Computed values

At the DFT (PBE) level, a (111) slab of fcc Sn (8.4 Å film) shows an E_surf of 0.30 J/m^2. Experimentally, Sn (I41/amd) has a mean surface energy of 0.68 J/m² (polycrystal).

At the DFT (PBE) level, a (100) slab of Pb6S3SeTe2 [C2/m, no. 12] (19.8 Å film) shows an E_surf of 0.31 J/m^2.

At the DFT (PBEsol) level, BaSr2Hg3 [P-3m1, no. 164] shows a ρ0λ along c of 16.17 10⁻¹⁶ Ω m² and an energy of mixing ΔE_mix (reference states: SrHg and BaHg, both in space group Pm-3m) of 4.834 meV per atom.

According to r2SCAN meta-GGA, Se replacing As in K2GeAs2 [C2/c, no. 15] (1 in 12) (remark: doubtful: this method may have relaxed the cell to another structure than the given one) has a maximum spin magnetic moment on a single atom of 0.141 μB.